DFT results

1. Rh1 Ru2 (space group P-3m1), neutral carbon in an interstitial position, 54 atoms/cell: PBEsol electronic density of states near the Fermi level (within about 0.4 eV) 1.001 states/eV per atom